{"formula": "bare W(110) versus amorphous Si3N4 with 4.3 NH2 and 4.3 NH per nm²", "case": "initial uptake of HfI4 after the inhibitor acetylacetone (enol) (100 Pa; a layer with a one-molecule gap in each cell wherever it stays), precursor at 10 Pa", "xc": "transition-state theory on r2SCAN+rVV10 (no better than guessing on published processes)", "remark": "this method missed its lab check on sticking probabilities; first steps on ideal surfaces, not a film's selectivity; one patch of a glass that a learned potential made; the slab has a lower form; this approach missed its lab check on selectivity; uptake on Si3N4 may be too high; uptake on W(110) may be too high", "log10 of the uptake selectivity for W(110) over Si₃N₄ (ratio of rates) at 150 °C": 0.0, "log10 of the uptake selectivity for W(110) over Si₃N₄ (ratio of rates) at 250 °C": 0.0, "log10 of the uptake selectivity for W(110) over Si₃N₄ (ratio of rates) at 350 °C": 0.0}